crystal; system; functional; remark; result
α-cristobalite SiO2(101) with 4.9 single Si-OH groups per nm²; etch step (*O)3Si(OH) + FNO(g) → (*O)3SiF + OH(NO)(g) (FNO replacing OH), lateral cell area of 1.63 nm²; transition-state theory on r2SCAN+rVV10; "this method missed its lab check on barriers; a lower path may exist"; "log10 of the gas-surface reaction rate per open site in s⁻¹ at 1 Torr and 25 °C, gas phase as the initial state -2.7; log10 of the gas-surface reaction rate per open site in s⁻¹ at 1 Torr and 250 °C, gas phase as the initial state -1.2; log10 of the gas-surface reaction rate per open site in s⁻¹ at 1 Torr and 600 °C, gas phase as the initial state -0.2; log10 of the rate constant (s⁻¹) from the adsorbed state at 25 °C 0.9; log10 of the rate constant (s⁻¹) from the adsorbed state at 250 °C 5.6; log10 of the rate constant (s⁻¹) from the adsorbed state at 600 °C 8.0"
(110)-oriented Si surface capped with H atoms; reaction GaCH3(g) + H* → GaH(CH3)* (insertion in a surface bond) at a surface Si atom, periodic cell with a 1.25 nm² cross section; transition-state theory on HSE06-D3(BJ)//r2SCAN+rVV10; not checked against measurements; "common logarithm of the reaction rate in s⁻¹ per open site under 1 Torr of reactant gas at 400 °C 0.6; common logarithm of the reaction rate in s⁻¹ per open site under 1 Torr of reactant gas at 600 °C 1.0; common logarithm of the reaction rate in s⁻¹ per open site under 1 Torr of reactant gas at 800 °C 1.3; common logarithm of the reaction rate in s⁻¹ per open site under 1 Torr of reactant gas at 1000 °C 1.6; log10 of the rate constant (s⁻¹) for reaction from the adsorbed state at 400 °C 7.3; log10 of the rate constant (s⁻¹) for reaction from the adsorbed state at 600 °C 8.3"